Calculated properties

C6Cl4S4 [P21/c, #14], +2.4% uniaxial strain along [001] / HSE06+D3(BJ) / calculated bandgap: 2.02 eV
Ca3PbH2 [Cmcm, #63] / HSE / Debye temperature Θ_D from the average sound velocity: 296.9 K